CdPbSb2 (P-4m2), at 2 GPa / PBE / a-axis lattice constant: 4.701 angstrom / lattice constant c: 6.516 angstrom / mass density: 6.494 g/cc / ⟨d_NN⟩: 2.827 angstrom / Sb-site bond length averaged over the 4 nearest neighbours: 2.861 angstrom
Pt₂Ni₂SiGe₃ (Pm, no. 6), +2.4% uniaxial strain along [010] / PBE / a-axis lattice constant: 5.478 angstrom / b-axis length: 3.700 angstrom / lattice constant c: 5.978 angstrom / mass density: 10.33 g/cc / ⟨d_NN⟩: 2.423 angstrom / shortest center-to-vertex distance in the Si coordination polyhedron: 2.342 angstrom